{"formula": "bilayer of GaSe-type GaInS2 (S-Ga-In-S from the bottom) on ZrS2 in AbC AbbA stacking", "case": "stacking notation starts at the bottom, capitals mark anions, common in-plane lattice imposed on the layers", "xc": "rev-vdW-DF2", "remark": "not checked against measurements", "d_int (distance between the layers' facing atomic planes) [Å]": 2.960, "electrostatic potential jump from the vacuum below to the vacuum above [mV]": -351.5, "rigid-layer shear mode frequency [cm^-1]": 19.3, "layer-breathing mode (LBM) frequency for rigid layers [cm^-1]": 34.2}